Calculated properties

When a germanium-on-nitrogen substitution in aluminium nitride (AlN) (charge +2, spin 3/2, about C3v symmetry, nucleus: Al with 3 N at 1.84 Å and 1 Ge at 2.40 Å, 2.4 Å from the atom with the most spin, mean of 3 alike) is calculated with DD-PBE0 on HSE06 geometries, the quadrupole coupling eQVzz/h of ²⁷Al is 17.5 MHz and the net spin on the atom (in its Voronoi cell) is 0.166 electrons. We ran r2SCAN on HSE06 geometries on a complex of a germanium-on-aluminum substitution and a vacant aluminum site in α-aluminum(III) oxide (charge -1, spin 1/2, about C1 symmetry, nucleus: Al with 6 O at 1.91 to 1.93 Å, part of the defect, 3.75 Å from the atom with the most spin) and found that its quadrupole coupling eQVzz/h of ²⁷Al is 3.45 MHz and its net spin on the atom (in its Voronoi cell) is 0.000 electrons.